Computed values

(100) CaNiAsN surface in P4/nmm, 3.7 Å film by HSE06 → EA 3.05 eV
MgTl2SiSe4 in I-42m, (100) surface, 11.9 Å film by TASK → EA 4.35 eV
Sr2RuH6 in Fm-3m, (110) surface, 5.3 Å film by HISS → EA 1.45 eV
(110) Sn₃Se₄ surface in C2/m, 7.6 Å film by r²SCAN+D3(BJ)-ATM → EA 4.52 eV
InGaS2 in P63mc, sheet, 3 layers by r²SCAN+D3(BJ) (remark: doubtful) → EA 5.13 eV
BiSb₃Te₆ in Pm, sheet, 1 layer by LDA → EA 4.52 eV
(010) AgCdAlTe₃ surface in Cm, 6.6 Å film by r²SCAN+D4 → EA 4.09 eV
(010) InAl₂AsSb₂ surface in Imm2, 6.5 Å film by HSE06 → EA 4.78 eV
germanium monoxide (GeO), germanium-site aluminum in a sheet, 12.5% Al by HSE06 (remark: doubtful) → EA 2.98 eV
Y₂GeCl₂ in R3̄m, sheet, 1 layer by rVV10 → EA 4.27 eV
(100) Tl₂CdGeS₄ surface in I4̄2m, 7.7 Å film by LDA → EA 5.01 eV
(112̄0) KAgF₆ surface in R3̄m, 7.7 Å film by LDA → EA 8.50 eV
(010) SrCuBiS₃ surface in P2₁/m, 5.9 Å film by HSE06 → EA 3.45 eV
alpha-MgCl2 in R-3m, sheet, 1 layer by rev-vdW-DF2 → EA 2.46 eV
Hg3Zn2SeTe4 in Imm2, (010) surface, 6.6 Å film by HSE06 → EA 3.83 eV
(010) K₂CuNbSe₄ surface in Fddd, 16.7 Å film by PBEsol → EA 3.58 eV
(100) ZnSeF surface in C2, 10.2 Å film by HSEsol → EA 4.12 eV
magnesium telluride (MgTe) in P4₂/mnm, (100) slab, 11.6 Å film by PBEsol → EA 3.59 eV
RbCrVCl6, (11-20) film, about 9 Å thick, with F for the outermost Cl by HSE06 (remark: doubtful: the cells may differ in a second way, such as a distortion that only some of them made, so their differences needn't come from the stated change) → EA 4.23 eV
(112̄0) LiLuTe₂ surface in R3̄m, 10.5 Å film by vdW-DF2 → EA 3.82 eV
(001) CsAu₂F₇ surface in C2/c, 6.3 Å film by PBEsol → EA 5.62 eV
(112̄0) GaBNP surface in P3m1, 7.9 Å film by PBEsol → EA 3.98 eV
(112̄0) KIrS₂ surface in P3̄m1, 3.7 Å film by optB88-vdW → EA 2.88 eV
(001) Sr₂NbN₃ surface in C2/c, 18.7 Å film by sX-LDA → EA 2.23 eV